Calculated properties

* a-SiO₂ slab with 4.1 surface OH per nm², reaction O-H* + MoO2Cl2 → O-MoO2Cl* + HCl at a full inhibitor layer of trimethoxy(propyl)silane (bound by Si(nPr)(OMe)3 + H* → SiC5H13O2* + CH4O; 2.8 per nm²), less one molecule per cell,, 1.45 nm² supercell, gas pressure 10 Pa: transition-state theory on r2SCAN+rVV10 (remark: not checked against measurements; one patch of a glass that a learned potential made; the slab has a lower form; with estimated vibrations) base-10 logarithm of the product desorption rate constant in s⁻¹ at 400 °C 12.6, log10 of the reactive sticking coefficient at 400 °C -4.6